First-principles data

HSE06 hybrid DFT predicts that tetragonal SrCuTeF (P4/nmm) has an electron effective mass of 0.32 electron masses.